First-principles data

According to r²SCAN, Ga at the Σ5 (310)[001] symmetric tilt grain boundary in bcc Mo (substituting on the most open Mo site, one solute atom per 0.78 nm²) (remark: this method missed its lab check) has a segregation energy from substitutional solution in bulk molybdenum (negative when the solute is bound) of -0.17 eV.